PET-OMat-S (machine-learned potential) predicts that Ir2Ni5Pt7Ag2 (space group I-42m) has a shear modulus (Hill average) of 66.86 GPa, a Young's modulus (Hill average) of 180.4 GPa, a highest zone-centre vibration of the computed cell of 212.1 cm⁻¹, an energy of mixing from IrNi6Ag and IrPt6Ag in the P4/mmm structure of -23.67 meV/atom, a Poisson's ratio (Hill average) of 0.349 and a longitudinal speed of sound in a polycrystal of 4.197 km/s.

SCAN predicts that RuPdPtO6 (space group P312) has a density of states within about 0.4 eV of the Fermi level of 0.323 states/eV per atom, a spin polarisation near the Fermi level of -95.14 % and a largest spin moment on one atom of 1.420 μB.

r2SCAN predicts that a substitutional P impurity at the Sb site (P_{Sb}) in zinc tin antimonide (space group I-42d, tetragonal) (1 of 16 replaced) has a mean distance from the doped site to its 4 nearest neighbours of 2.509 Å and a change in volume per atom of -2.009 %.

PBEsol gives a substitutional Si impurity at the Sb site (Si_{Sb}) (site 2 of 7) in InAl6Sb7 (space group R3m, rhombohedral) (with 3.57% silicon) a calculated widest gap near the Fermi level of 0.917 eV and a calculated gap between filled and empty levels of 0.000 eV.

r2SCAN predicts that a neutral missing Si atom (v_{Si}) in Ba3Ga4Si2 (space group C2/m, monoclinic) (27 atoms per supercell, pure elements as reference) has a formation energy of 2.02 eV.

PBEsol gives Co3AgCu2 (space group Cm, monoclinic) a density of states within about 0.4 eV of the Fermi level of 0.964 states/eV per atom, a spin polarisation near the Fermi level of -65.34 % and a largest spin moment on one atom of 1.673 μB.

r2SCAN predicts that the (110) facet of CaZn2Al2 (space group P4/nmm, tetragonal) (4.1 Å slab) has a work function of 3.60 eV.

SevenNet-0+D3(BJ) (machine-learned potential) predicts that Mg7ReC12 (space group C2/m, monoclinic) (near configuration) has an interaction energy of the pair (negative for attraction) of -0.316 eV.

HSE06 predicts that HfMoWO9 (space group P4mm, tetragonal) has a density of states within about 0.4 eV of the Fermi level of 0.143 states/eV per atom, a spin polarisation near the Fermi level of -98.75 % and a largest spin moment on one atom of 0.561 μB.

PBEsol predicts that the (001) surface of Ag4TeO5 (space group I4/m) (5.9 Å film) has a surface energy of 0.75 J/m².

r2SCAN predicts that a substitutional La impurity at the Sr site (La_{Sr}) (18-fold site) in Sr3Ag9In2 (space group C2/m, monoclinic) (1 of 6 replaced) has a substitution energy of 0.05 eV.

r2SCAN gives a substitutional Mn impurity at the Cu site (Mn_{Cu}) in stannite copper cadmium tin selenide (space group I-42m, tetragonal) (with 6.25% manganese) a lattice constant a of 5.869 Å, a lattice constant c of 11.52 Å, a mean distance from the doped site to its 4 nearest neighbours of 2.535 Å and a change in volume per atom of 0.997 %.

HSE12s gives a free-standing 2D crystal of V2Sn3Se10 (space group C2/m, monoclinic) (layer number N = 1) (remark: doubtful: this k-mesh is coarse for a metal) a work function of 6.49 eV.

PBEsol predicts that the (100) facet of SrInP (space group P4/nmm, tetragonal) (10.7 Å slab) has a density of states within about 0.2 eV of the Fermi level of 0.402 states/eV per atom.

r2SCAN gives ScRhIn5 (space group P4/mmm, tetragonal) a density of states within about 0.4 eV of the Fermi level of 0.328 states/eV per atom.

r2SCAN+SOC gives the (11-20) facet of YPt2Ge (space group P63/mmc, hexagonal) (10.8 Å slab) a density of states within about 0.2 eV of the Fermi level of 0.428 states/eV per atom.